Simulation summary

Within LDA, pyrite-type MgO2 (ε_biax = -3% in the (001) plane, all other strains zero) is found to have an E_strained − E_unstrained of 21.01 meV/atom and a ⟨σ_∥⟩ (tension positive) of -12.90 GPa.
NaMgSb (F-43m) was studied in LDA, where its E_f equals -0.5 eV per atom.
Na2PSe4Tl (I-42m, No. 121) was studied in r2SCAN-L, where its E_f equals -0.7 eV per atom.
Co2RuAl3 (P4/mmm) was studied in HSE06 (remark: without LO-TO splitting), where its highest optical phonon frequency at Γ equals 432 1/cm.